DFT results

Compound, Case, Functional, Remark, Result
low-cristobalite SiO₂(101) with single (non-geminal) silanols at an areal density of 4.9 nm⁻², "ordered monolayer of the silanetriol C12H28O3Si (O-H* + R-Si(OH)3 → O-Si(OH)2R* + H2O, R = dodecyl)", r²SCAN+rVV10 on rev-vdW-DF2 geometries, "not checked against measurements; the silanes aren't cross-linked; a small difference, which magnifies errors", reaction energy per additional molecule as coverage goes from 2.45 to 4.90 nm⁻² (negative if favourable) -1.7 eV
Zr(NEtMe)4 adsorbed on bare AlN(10-10), "coverage 0.59 × 10¹⁴ cm⁻², molecular state", r²SCAN+rVV10, "partly dissociated, with a bond stretched by over 18%", "Bader charge on the adsorbate (net, positive for electron loss) -0.58 e; vacuum level shift ΔE_vac due to adsorption -1.12 eV"